Calculated properties

At the r²SCAN level, an O atom (bonded to 2 In and 1 Ga; 2.60 Å from the defect) at an O vacancy holding two H (charge 0; as two H on metals; the missing O was bonded to 2 In and 1 Ga; nearest metals In at 2.0 Å, Ga at 2.0 Å, In at 2.9 Å, Ga at 3.6 Å and Ga at 3.9 Å) in amorphous InGaZnO4 (remark: such values missed their lab check; a learned potential made the glass; includes a lasting rearrangement of the glass) shows a ¹⁷O quadrupolar coupling constant C_Q of 4.85 MHz and an EFG asymmetry parameter η of 0.09.